Calculated properties

Task: estimate the LDA result for a neutral W interstitial in NbWTe4 in P-6m2 (24-atom cell) (remark: doubtful: the average over energy may be far from the value at the Fermi level itself, and can even change the other way).
Answer: DOS within ~0.4 eV of E_F 0.542 states/eV per atom

Q: What does PBEsol give for the Mg_Ti defect (site 5 of 5) in orthorhombic Ti₇TaSi₈ in Pmmm (1 of 14 replaced)?
A: The DOS within ~0.4 eV of E_F is 0.586 states/eV per atom.

Q: What does PBE+D3 give for tetragonal Sn₃Si in P-4m2?
A: The DOS within ~0.4 eV of E_F is 0.063 states/eV per atom.

Task: estimate the LDA result for trigonal GaAuTe₂ in P3m1.
Answer: DOS within ~0.4 eV of E_F 0.335 states/eV per atom

Task: estimate the PBE result for trigonal Al₃N₂P in P3m1.
Answer: DOS within ~0.4 eV of E_F 0.055 states/eV per atom

Task: estimate the WC result for the Wᵢ⁰ defect in zeta-Fe2N-type W₂C (24-site supercell).
Answer: DOS within ~0.4 eV of E_F 0.448 states/eV per atom

Q: What does TPSS give for orthorhombic AgAu₂PtPd₂ in Amm2?
A: The DOS within ~0.4 eV of E_F is 0.573 states/eV per atom.

Task: estimate the rev-vdW-DF2 result for Al substituting for Si (site 2 of 4) in MoSi2C3 in P3m1 (1 in 16).
Answer: DOS within ~0.4 eV of E_F 0.283 states/eV per atom

Q: What does r2SCAN give for the B_C defect in rhombohedral ZrHfC₂ in R-3m (1 of 14 replaced)?
A: The DOS within ~0.4 eV of E_F is 0.163 states/eV per atom.

Q: What does PBEsol give for the Si_Al defect in AlNb₂C MAX phase (1 of 8 replaced)?
A: The DOS within ~0.4 eV of E_F is 0.360 states/eV per atom.

Q: What does revPBE give for the Hᵢ⁰ defect in tetragonal NbTiBa₂O₆ in P4/mmm (30-site supercell)?
A: The DOS within ~0.4 eV of E_F is 0.229 states/eV per atom.

Task: estimate the rSCAN result for tetragonal Ta₃B₂ in P4/mbm.
Answer: DOS within ~0.4 eV of E_F 0.263 states/eV per atom

Task: estimate the r2SCAN result for the P_Ge defect in Ge (1 of 32 replaced).
Answer: DOS within ~0.4 eV of E_F 0.191 states/eV per atom

Q: What does r2SCAN give for cubic Ge₃₁P in I-43m?
A: The DOS within ~0.4 eV of E_F is 0.190 states/eV per atom.

Task: estimate the PBE result for hexagonal Nb₂V₃TaN₆ in P-6.
Answer: DOS within ~0.4 eV of E_F 0.271 states/eV per atom and mixing enthalpy with respect to P-62m Ta₂NbN₃ and P-62m V₂NbN₃ -7.957 meV/atom

Q: What does PBE give for orthorhombic MoTiSi₂ in Pmn2₁?
A: The DOS within ~0.4 eV of E_F is 0.585 states/eV per atom.

Task: estimate the PBEsol result for the Al_Ge defect in tetragonal Ge₂SiC in P-4m2 (1 of 16 replaced).
Answer: DOS within ~0.4 eV of E_F 0.138 states/eV per atom

Task: estimate the r2SCAN result for the Ti_Nb defect in tetragonal NbTaC₂ in P4/mmm (1 of 8 replaced).
Answer: DOS within ~0.4 eV of E_F 0.332 states/eV per atom

Q: What does PBEsol give for W substituting for Mo in MoRu in P-6m2 (1 in 18)?
A: The DOS within ~0.4 eV of E_F is 0.935 states/eV per atom.

Task: estimate the RPBE result for ZrWN2 in P-6m2.
Answer: DOS within ~0.4 eV of E_F 0.370 states/eV per atom

Task: estimate the r2SCAN result for the Oᵢ⁰ defect in orthorhombic WNb in Cmmm (32-site supercell).
Answer: DOS within ~0.4 eV of E_F 0.574 states/eV per atom

Task: estimate the r2SCAN result for GePbSi2C3Sn in Pm.
Answer: DOS within ~0.4 eV of E_F 0.041 states/eV per atom and mixing enthalpy with respect to Pmm2 GeSi₃C₃Sn and Pmm2 GePb₃C₃Sn 74.29 meV/atom

Q: What does r2SCAN give for a neutral Ni vacancy in CoNiSi4 in R-3m (24-atom cell)?
A: The DOS within ~0.4 eV of E_F is 0.225 states/eV per atom.

Q: What does r2SCAN+D3(BJ) give for HfTaNbC3 in I4mm?
A: The DOS within ~0.4 eV of E_F is 0.298 states/eV per atom.